Simulation summary

Cs$_2$CrClBr$_5$ (space group I4mm), spins alternating (001) planes
functional: AM05
remark: doubtful: it includes the strain energy of another functional's geometry
ΔE vs. ferromagnetic start: 13.12 meV per Cr atom

Ni12AlBi3 (space group P4/mmm)
functional: DFT (LDA)
near-Fermi-level density of states (DOS, window half-width ≈ 0.4 eV): 0.749 states/eV per atom

CaRhP (space group P42/mmc)
functional: DFT-PBEsol
formation energy: -0.48 eV/atom

ordered In$_{0.2}$Ga$_{0.8}$As$_{0.6}$Sb$_{0.4}$ (space group Imm2)
functional: MACE-MPA-0 (machine-learned potential)
atomic volume: 27.3 Å^3/atom

Rb$_3$CrTe$_4$ (space group I$\bar{4}$3m), -1.5% biaxial strain in the (001) plane
functional: HSE12s
largest on-site spin moment: 3.266 μ_B

MoTa$_2$Se$_3$Te$_3$ (space group P3m1), on the lattice of MoPt2Se3Te3
functional: r2SCAN+rVV10
near-Fermi-level density of states (DOS, window half-width ≈ 0.2 eV): 0.678 states/eV per atom

Li6PO5I (space group F-43m)
functional: DFT-PBEsol
atomic volume: 11.4 Å^3/atom

Ga4SeS3 (space group Cm)
functional: PET-MAD-S 1.6+D3(BJ) (machine-learned potential)
formation energy: -0.80 eV/atom

C$_{10}$H$_{10}$Br$_6$IN$_2$P (space group C2/m)
functional: r2SCAN+D4
remark: doubtful
direction-averaged hole mass m$_h$ (harmonic mean): 1.405 m_e

Hf$_3$VCo$_4$ (space group P4/mmm)
functional: DFT (LDA)
remark: doubtful; without LO-TO splitting
ω$_{max}$(Γ): 252 cm⁻¹

Nb$_2$CSe$_2$ (space group R$\bar{3}$m), started as C2/m
functional: DFT (r2SCAN)
calculated E$_g$: 0.00 eV

Mg$_3$MnO$_4$ (space group Cmmm)
functional: r2SCAN+rVV10
formation energy: -2.74 eV/atom